DFT results

Formula; Symmetry; System; Functional; Remark; Result
diffusion of the pair of substitutional W and a vacancy on Al sites along the Σ5 (310)[001] symmetric tilt grain boundary in CsCl-type IrAl; -; -; r²SCAN; "not checked against measurements; not relaxed in its magnetic state"; "migration energy along [001] 2.45 eV; lowest-direction migration energy relative to bulk -1.60 eV; migration barrier in the easiest direction minus the bulk's, plus the segregation energy -3.10 eV"
Hf; P63/mmc; Cr migration by the interstitial mechanism; r²SCAN; "not checked against measurements; activation energies built on it missed their lab check"; "migration energy along [001] 0.15 eV; 3D migration barrier 0.52 eV"